Simulation summary

At the DFT-PBEsol level, neutral antisite Cd on the Fe sublattice in Cd1 Fe1 O2 (space group R-3m, No. 166) (28-atom supercell, elemental reference states) (remark: doubtful: it includes the strain energy of another functional's geometry) shows a defect formation energy of -0.7 eV.
According to SCAN, neutral antisite As on the Sb sublattice in Al2 As1 Sb1 (space group R3m, No. 160) (28-atom supercell, elemental reference states) (remark: doubtful: it includes the strain energy of another functional's geometry) has a defect formation energy of -0.7 eV.
At the vdW-DF-cx level, a neutral Ge vacancy defect (site 6 of 8) in Ge4 Si3 Sn1 (space group Cm, No. 8) (48-atom supercell, elemental reference states) (remark: doubtful: it includes the strain energy of another functional's geometry) shows a defect formation energy of 2.3 eV.
According to revTPSS, a neutral V vacancy in V2AlC MAX phase (space group P63/mmc) (32-atom cell, from the pure elements) (remark: doubtful: it includes the strain energy of another functional's geometry) has a defect formation energy of 4.1 eV.